DFT results

HfS2 (P-3m1) with Re on 11.1% of the Hf sites (1.7×10²¹ cm⁻³) (bulk layered crystal, periodic array of neutral dopants, at the undoped r2SCAN+rVV10 lattice, no spin-orbit coupling) was studied in HSE06 on r2SCAN+rVV10 geometries (remark: not checked against measurements), where its mean energy of the lowest majority-spin Re d level in the valence band (above the valence band edge) equals -0.470 eV, its bottom of the lowest majority-spin Re d level in the valence band (above the valence band edge) equals -0.570 eV, its top of the lowest majority-spin Re d level in the valence band (above the valence band edge) equals -0.380 eV, its filling of the lowest majority-spin Re d level in the valence band equals 100 % and its share on Re of the lowest majority-spin Re d level in the valence band equals 43 %.
Within DFT-HSE06, the point defect Kᵢ in Bi₃SbTe₆ (R3̄m) (atomically ordered alloy) is found to have a distance from the K atom to its nearest neighbour, Te (charge +1) of 3.15 Å.
Within r2SCAN+rVV10, an isolated Au adatom at the B-type step (triangular microfacet) on Rh(111) (remark: the slab's magnetism may be an artefact) is found to have an energy at the step's foot relative to the terrace of -0.688 eV.
Within DFT-r2SCAN, an O atom (bonded to 1 Ga and 2 Zn; 1.66 Å from the defect) at interstitial H (charge +1; as a hydroxyl; nearest metals Ga at 2.4 Å, Zn at 2.5 Å, Ga at 2.5 Å, Ga at 2.6 Å and Zn at 3.3 Å) in Ga-Zn-O in the amorphous phase (Ga:Zn at. ratio 2:1) (remark: such values missed their lab check; a learned potential made the glass; the sign means little, as η is near 1) is found to have a quadrupole coupling C_Q of ¹⁷O of 3.73 MHz and a field-gradient asymmetry η of 0.99.
the surface reaction AlH(CH₃)₂(ads) → Al(CH₃)₂(ads) + H(ads) on Al/Ni-terminated NiAl(110) initially covered with CH₃ at 7.5 per nm² (slab cell with a surface area of 0.94 nm²) was studied in harmonic transition-state theory on optB88-vdW//rev-vdW-DF2 (remark: the same calculation in rev-vdW-DF2 missed its lab check on clean surfaces' barriers; the layer rearranges into a higher form than its reference, and a lower one may exist; an adsorbed state may be short-lived; the layer rearranges into a lower form than its reference; the layer has a lower arrangement that the search missed; counts from the reactant's rearranged layer; the top may be too high, as its layer is in a higher form than the reactant's), where its log10 of the backward rate constant in s⁻¹ (300 °C, per site at unit coverages) equals 8.2.
H₂(a) → 2 H(a) over Ir(111) predosed with I to 5.8 atoms/nm² (slab cell with a surface area of 1.03 nm²) was studied in r2SCAN+rVV10//rev-vdW-DF2 (remark: not checked against measurements; an adsorbed state may be short-lived; only a state on top of the layer, and a chemisorbed one may have been missed), where its reaction energy (each species adsorbed separately) equals -1.09 eV.
An O atom (neighbours Ga at 1.91 Å (which has 4 O), Ga at 1.94 Å (5 O), Ga at 2.02 Å (4 O), Zn at 2.35 Å (4 O)) in Ga-Zn-O in the amorphous phase (Ga:Zn at. ratio 1:2) (defect-free cell from quench 7, reconstructed into a lower-energy geometry, 1 eV spectral smearing, energy scale anchored to the experimental peak of ZnO) was studied in r2SCAN with a full core hole (remark: not checked against measurements; a learned potential made the glass), where its peak cross-section of the O K-edge absorption (1st of 2 peaks) equals 1.24 Mb and its peak cross-section of the O K-edge absorption (2nd of 2 peaks) equals 1.04 Mb.
Within DFT (LDA), wurtzite AlN with Ca on 16.7% of the cation sites and Ti on 16.7% of the cation sites ((0001) film at +2% biaxial strain, one quasi-random Al32Ca8Ti8N48 cell, uniform polarization reversal through the layered hexagonal structure) (remark: not checked against measurements) is found to have a switching barrier of 165.3 meV per formula unit, an energy of the reversed state relative to the start, with the dopants left in place of -6.7 meV per formula unit and a spontaneous polarization (half the charge switched along c) of 107.1 μC/cm².
BP (F-43m) with Si on 3.12% of the B sites (1.3×10²¹ cm⁻³) (periodic array of neutral dopants, at the undoped r2SCAN lattice, no spin-orbit coupling) was studied in LAK on r2SCAN geometries (remark: the same calculation in HSE06 missed its lab check), where its optical effective mass (undoped host with as many electrons in rigid bands) equals 0.416 m_e and its unscreened plasma energy (undoped host with as many electrons in rigid bands) equals 2.11 eV.
Within r2SCAN+rVV10, SnS2 (P-3m1) (1T polytype, in shear on (0001) along [1-100], other stresses relaxed) (remark: the indices depend on the axes' setting, which may be turned 180° about c from the usual one) is found to have a gap between the layers (at 8% shear strain) of 3.090 Å, a gap between the layers (at 8.6% shear strain) of 3.099 Å, a gap between the layers (at 9.2% shear strain) of 3.108 Å, a gap between the layers (at 10.5% shear strain) of 3.117 Å and a gap between the layers (at 14% shear strain) of 3.151 Å.
Within ωB97M-V//ωB97X-D3(BJ), the gas-phase dissociation MgCp(NHtBu)⁺ → MgCp + NHtBu⁺ (rearranged) (remark: not checked against measurements) is found to have a dissociation energy at 0 K of 1.12 eV.
Within PBEsol on HSE06 geometries, Y on Hf's site next to a vacancy of O in HfZrO4 (Pc) (polar orthorhombic phase, Hf and Zr in alternate (001) planes, charge 0, spin 1/2, on the O site with 2 Hf and 1 Zr at a mean 2.11 Å, about C1 symmetry, nucleus: Y with 7 O at 2.21 to 3.02 Å, part of the defect, 3.8 Å from the atom with the most spin) is found to have a net spin on the atom (in its Voronoi cell) of 0.184 electrons.